Computed values

According to r2SCAN+rVV10//rev-vdW-DF2, the reaction AlH3F* + RuF4* → RuHF4* + AlH2F* on Ru(0001) (remark: this method puts whole depositions too far uphill) has a reaction energy with each species adsorbed separately of 0.51 eV.

According to rev-vdW-DF2, CO* → C* + O* on CO-precovered Mo(110) (12.5 CO/nm²) (surface cell area 1.12 nm²) (remark: not checked against measurements) has a reaction energy with each species adsorbed separately of -0.75 eV.